Task: estimate the GGA-PBEsol result for tetragonal Ta2NaLaO7 (I-4m2, tetragonal).
Answer: atomic volume 14.6 Å3/atom

Task: estimate the GGA-PBEsol result for orthorhombic ordered PtGe0.5Si0.5 (Pmc21, orthorhombic) (-1% equibiaxial strain in (001)).
Answer: cell parameter a 3.617 angstrom, unit-cell parameter b 5.963 angstrom, lattice parameter c 5.728 angstrom, density ρ 13.20 g/cc, mean nearest-neighbour (NN) spacing 2.441 angstrom and smallest first-neighbour distance of germanium 2.489 angstrom